## vacant O site near the interface of the HfO2/SiO2 stack on the (001) face of Si, 2.6 Å into the amorphous SiO2 from interface 3, the second interface of SiO2 with HfO2, at a site bonded to 1 Hf + 1 Si
HSE06 hybrid DFT results
remark: one site in one model
total spin moment in charge state +1: 1 μ_B
minimum cross-vacancy Si-Hf distance, q = +1: 3.86 Å
largest local magnetic moment by Hirshfeld analysis, on Si, charge state +1: 0.54 μ_B

## substitutional defect Br_Te in an unsupported 2H-MoTe2 sheet one monolayer thick
HSE06 hybrid DFT results
remark: the spin is unsure; may be a broken-symmetry spin state; such sites, shapes and spins missed their lab check
μ_spin, net, at charge -1: 2 μ_B

## oxygen vacancy (V_O) close to the interface between amorphous HfO2 and amorphous Al2O3, 5.2 Å deep in the a-HfO2 layer measured from interface 2, bonded to 4 Hf
HSE06 hybrid DFT results
remark: one site in one model
total spin moment in charge state 0: 0.00 μ_B
nearest Hf–Hf spacing across the vacancy for q = 0: 3.24 Å

## N dangling bond (backed by three Ga) with added H near the interface of Si3N4 on the polar faces of Al0.25Ga0.75N, depth 1.0 Å in the Al0.25Ga0.75N, N-polar (000-1) face against Si3N4, interface 2
HSE06 hybrid DFT results
remark: one site in one model
total spin moment in charge state 0: 0.00 μ_B

## interstitial hydrogen close to the interface of Al2O3 with the (0001) face of 4H-SiC, 2.5 Å into the 4H-SiC from interface 1, the Si face, (0001), of 4H-SiC against Al2O3, bonded to 1 C + 1 Si at charge +1, bonded to 3 Si at charge -1
HSE06 hybrid DFT results
remark: one site in one model; its depth differs with its charge
total spin moment in charge state +1: 0.00 μ_B
shortest interatomic distance from the H atom to a bonded neighbour, C, charge state +1: 1.129 Å
partial charge of the hydrogen atom from intrinsic atomic orbitals, charge state +1: 0.30 e

## one H atom on free-standing pristine monolayer h-BN, where it lands
HSE06-D3(BJ) on r2SCAN+rVV10 geometries results
total magnetic moment: 1 μ_B
calculated band gap at Γ for a periodic sheet of 72 atoms: 5.08 eV

## interstitial H near the interface of Al2O3 on GaN(0001), 3.7 Å into the amorphous Al2O3 from interface 1, the Ga face, (0001), of GaN against Al2O3, bonded to 1 O at charge +1, bonded to 2 Al at charge -1
HSE06 hybrid DFT results
remark: one site in one model
total spin moment in charge state 0: 1 μ_B
shortest interatomic distance from the H atom to a bonded neighbour, Al, charge state 0: 1.935 Å
partial charge of the hydrogen atom from intrinsic atomic orbitals, charge state 0: 0.01 e
largest local magnetic moment by Hirshfeld analysis, on H, charge state 0: 0.30 μ_B

## Br on Se's site in free-standing monolayer 1T-HfSe2
HSE06 hybrid DFT results
remark: such sites, shapes and spins missed their lab check
μ_spin, net, at charge +1: 0.0 μ_B
dNN(Br–Hf), q = +1: 2.86 Å
Br Bader charge, charge state +1: -0.68 e

## interstitial H near the Si4O5N2/Si(001) interface, 2.5 Å deep in the Si from interface 2, bonds to 2 Si at charge +1 vs. 1 Si at charge -1
HSE06 hybrid DFT results
remark: one site in one model; its depth differs with its charge
total spin moment in charge state +1: 0.00 μ_B
shortest interatomic distance from the H atom to a bonded neighbour, Si, charge state +1: 1.603 Å
partial charge of the hydrogen atom from intrinsic atomic orbitals, charge state +1: -0.17 e

## O vacancy with added F near the amorphous Al2O3/amorphous In3GaZn2O8 interface, a-Al2O3 side of interface 1, d = 2.2 Å
HSE06 hybrid DFT results
remark: one site in one model
total spin moment in charge state +1: 0.00 μ_B
shortest interatomic distance from the F atom to a bonded neighbour, Al, charge state +1: 1.748 Å
partial charge of the fluorine atom from intrinsic atomic orbitals, charge state +1: -0.51 e

## Si dangling bond (backed by three N) near the interface of SiO2 on Si3N4, a-Si3N4 side of interface 1, d = 6.8 Å
HSE06 hybrid DFT results
remark: one site in one model
total spin moment in charge state +1: 0.00 μ_B
shortest interatomic distance from the Si atom to a bonded neighbour, N, charge state +1: 1.683 Å
partial charge of the silicon atom from intrinsic atomic orbitals, charge state +1: 1.48 e

## O vacancy with one extra N atom near the interface between (001)-oriented bixbyite In2O3 and an amorphous Al2O3 overlayer, a-Al2O3 side of interface 1, d = 0.1 Å
HSE06 hybrid DFT results
remark: one site in one model
total spin moment in charge state -1: 0.00 μ_B
shortest interatomic distance from the N atom to a bonded neighbour, Al, charge state -1: 1.811 Å
partial charge of the nitrogen atom from intrinsic atomic orbitals, charge state -1: -1.06 e

## O_i near the a-Al2O3/a-InGaZnO4 interface, 0.5 Å from interface 1 in a-InGaZnO4, bonded to 1 O for q = +2 and to 2 Ga + 1 Zn for q = -2
HSE06 hybrid DFT results
remark: one site in one model; the defect moves or rebonds away from this site
total spin moment in charge state -1: 1 μ_B
shortest interatomic distance from the O atom to a bonded neighbour, Ga, charge state -1: 1.801 Å
partial charge of the oxygen atom from intrinsic atomic orbitals, charge state -1: -0.94 e
largest local magnetic moment by Hirshfeld analysis, on O, charge state -1: 0.86 μ_B

## substitutional Ga on an Hf site near the amorphous HfO2/amorphous InGaZn4O7 interface, 0.7 Å deep in the a-HfO2 layer measured from interface 1, bonded to 5 O
HSE06 hybrid DFT results
remark: one site in one model
total spin moment in charge state +1: 0.00 μ_B
shortest interatomic distance from the Ga atom to a bonded neighbour, O, charge state +1: 1.847 Å
partial charge of the gallium atom from intrinsic atomic orbitals, charge state +1: 1.02 e

## As on Ga's site near the interface of Al2O3 on As-terminated In0.5Ga0.5As(001), 8.4 Å into the In0.5Ga0.5As from interface 2, the lower As-terminated (001) face of In0.5Ga0.5As against Al2O3, at a site bonded to 4 As
HSE06 hybrid DFT results
remark: one site in one model
total spin moment in charge state +1: 1 μ_B
minimum bond length at the As atom (As–As bond), charge state +1: 2.535 Å
partial charge of the arsenic atom from intrinsic atomic orbitals, charge state +1: 0.25 e
largest local magnetic moment by Hirshfeld analysis, on As, charge state +1: 0.15 μ_B

## one Ar atom on free-standing monolayer h-BN with a four-atom hole (one N and its three neighbours) whose 6 rim atoms each carry one H, at its physisorption site
r2SCAN+rVV10 results
total magnetic moment: 0.00 μ_B